InGaSSe, nanosheet, +4.8% uniaxial strain in its plane, at right angles to a shortest lattice vector; PBEsol+D3(BJ) (remark: doubtful); electron affinity (EA) 4.92 eV
PbO, nanosheet; HSE06; electron affinity (EA) 1.78 eV
HfTiO6, sheet; PBEsol (remark: doubtful); electron affinity (EA) 6.05 eV
TiMo3S6Se2, nanosheet; PBE (remark: doubtful); electron affinity (EA) 5.75 eV